At the PBEsol level, Si: the Si(001) surface with 1 Al and 3 N added, structure 7800b9 shows an E − E_initial of -2.71 eV. According to r2SCAN meta-GGA, HfO2: monoclinic HfO2 with 1 F and 2 H added, and 1 O removed, in charge state +1, structure 8072a8 has an E − E_initial of -1.41 eV. According to r2SCAN meta-GGA, SiC: 4H-SiC with 3 N added and 1 C removed, structure 8aca80 has an E − E_initial of -1.41 eV. At the PBEsol level, SiO2: α-quartz with 1 N, 2 Na and 2 H added, and 1 O removed, in charge state +1, structure efddf3 shows an E − E_initial of -2.50 eV. According to PBEsol, GaN: the GaN(10−10) surface with 1 Ga and 4 H added, structure 07ff36 has an E − E_initial of -0.72 eV.